compound & symmetry & case & method & remark & result \\
\hline
Sr$_7$Au$_3$ & P6$_3$mc, hexagonal & neutral Sr vacancy (VSr) (site 3 of 3), periodic cell with 40 atoms & DFT-r2SCAN & - & maximum change in position of a host atom 0.287 angstrom \\
YMn3AlGa3O12 & R-3 & - & DFT-PBEsol & not the ground state & hole effective mass (harmonic mean over directions) 2.599 m₀; G$_H$ 106.8 GPa; modulus of elasticity (Hill average) 274.9 GPa; highest zone-center phonon frequency of the computed cell 656.6 1/cm; maximum atom-resolved spin moment 3.325 Bohr magnetons; enthalpy of mixing ΔH$_{mix}$ from the Im$\bar{3}$ end members YMn$_3$Al$_4$O$_{12}$ and YMn$_3$Ga$_4$O$_{12}$ 2.687 meV per atom \\
OsTlCl$_6$ & R$\bar{3}$m, rhombohedral & neutral Tl vacancy (VTl), periodic cell with 32 atoms & BLYP & doubtful & total magnetization of the cell 0.001 Bohr magnetons; maximum atom-resolved spin moment 1.569 Bohr magnetons \\
ordered Sn$_{0.1}$Ge$_{0.9}$ & I$\bar{4}$m2, tetragonal & - & r²SCAN+SOC & - & near-Fermi-level density of states (DOS, window half-width ≈ 0.4 eV) 0.028 states/eV per atom \\
RuRh$_3$ & P4/mmm, tetragonal & (110) surface, 3.8 Å thick & SevenNet-0 (machine-learned potential) & - & surface energy γ 1.9 J m⁻² \\
Fe$_2$CoNi$_3$ & Cmmm, orthorhombic & (100) surface, 5.2 Å thick & r²SCAN+rVV10 & doubtful & near-Fermi-level density of states (DOS, window half-width ≈ 0.2 eV) 0.753 states/eV per atom; spin polarization ratio near the Fermi energy -73.51 % \\
SrCuBiS$_3$ & P2$_1$/m, monoclinic & - & DFT-HSE06 & - & calculated lowest direct band-gap energy E$_{dir}$ 1.924 eV \\
Ba$_3$SnCl$_2$ & Immm, orthorhombic & (001) surface, 13.7 Å thick & HSE03 & doubtful: this k-mesh is coarse for a metal & valence band maximum below the vacuum level 1.7 eV \\
ordered CdS$_{0.6}$Se$_{0.4}$ & Imm2, orthorhombic & - & PBEsol+D3(BJ) & - & calculated lowest direct band-gap energy E$_{dir}$ 0.604 eV \\
La$_3$Pt$_4$Zn$_4$ & C2/m, monoclinic & Zn-site Ga (GaZn), 1/12 substitution & DFT-r2SCAN & - & a-axis lattice constant 8.565 angstrom; b-axis length 14.45 angstrom; unit-cell edge length c 4.148 angstrom; mean dopant-site bond length (CN = 10) 2.931 angstrom; relative change in mean atomic volume 0.065 % \\
In2Ga4PAs5 & P3m1 & neutral Ga vacancy (site 4 of 4), 36-atom cell & DFT-r2SCAN & - & average outward movement of the atoms coordinating the defect site -0.583 angstrom; maximum change in position of a host atom 2.168 angstrom \\
ordered MoSe$_{0.5}$Te$_{1.5}$ & Pm, monoclinic & 2D sheet, layer count 1 & rVV10 & - & near-Fermi-level density of states (DOS, window half-width ≈ 0.2 eV) 0.292 states/eV per atom \\
Cs2WO2F4 & C2/m & S substituting for O, 1 in 8 & r²SCANh & - & calculated maximum gap around the Fermi energy 3.007 eV; calculated energy separation between the highest filled and lowest empty states 3.007 eV \\
In$_4$Ga$_3$P$_6$As & Imm2, orthorhombic & neutral P vacancy (VP) (site 3 of 6), 28-site supercell, all Δμ = 0 relative to the elemental phases & MACE-MPA-0 (machine-learned potential) & - & formation enthalpy 1.9 eV \\
CaScSe$_2$ & R$\bar{3}$m, rhombohedral & (11$\bar{2}$0) surface, 3.9 Å thick & DFT-PBEsol & - & work function φ 2.8 eV \\
Ca2TaPt3Ge4 & C222 & Sb substituting for Ge (site 3 of 3), 1 in 12 & DFT-PBEsol & - & near-Fermi-level density of states (DOS, window half-width ≈ 0.4 eV) 0.431 states/eV per atom \\